First-principles data

Cu2 Mg1 S3 Se1 Si1 (010) surface (Pmn21, orthorhombic) | r2SCAN | adsorption energy of whole CH4 in r2SCAN -0.10 eV
Ga16MoSi15O48 (P312) | r2SCAN | density 4.30 g/cm³ | energy above competing phases 93 meV/atom | cohesive energy 5.62 eV/atom